## orthorhombic ordered In0.5Al0.25Ga0.25As0.75Sb0.25 [Amm2], ordering with Amm2 symmetry, 100% of pairs unlike
r2SCAN meta-GGA results
remark: doubtful: it includes the strain energy of another functional's geometry
energy difference ΔE with respect to the Pmm2 ordered configuration: 10.52 meV per atom

## orthorhombic TlGaPAs [P2221]
DFT (PBEsol) results
energy difference ΔE with respect to the Pmm2 ordered configuration: -0.108 meV per atom

## tetragonal ordered Ba0.5Sr0.5TiO3 [I4mm]
DFT (PBE) results
energy difference ΔE with respect to the Pmm2 ordered configuration: 6.578 meV per atom

## monoclinic ordered WS1.5Se0.5 [P2/m]
r²SCAN+D3(BJ) results
energy difference ΔE with respect to the Pmm2 ordered configuration: -1.547 meV per atom

## tetragonal ordered Ga0.5Al0.5P0.5Sb0.5 [I-4m2]
r²SCAN+SOC results
remark: doubtful: it includes the strain energy of another functional's geometry
energy difference ΔE with respect to the Pmm2 ordered configuration: -0.250 meV per atom

## triclinic In3Al3P3Sb2As [P1]
PBE+D4 results
remark: doubtful: it includes the strain energy of another functional's geometry
energy difference ΔE with respect to the Pmm2 ordered configuration: -5.086 meV per atom

## orthorhombic Pb2ZrSnO6 [Amm2]
r2SCAN meta-GGA results
energy difference ΔE with respect to the Pmm2 ordered configuration: -8.404 meV per atom

## orthorhombic ordered Ta0.5Nb0.5N [Fdd2]
DFT-LDA results
remark: doubtful: it includes the strain energy of another functional's geometry
energy difference ΔE with respect to the Pmm2 ordered configuration: 1.523 meV per atom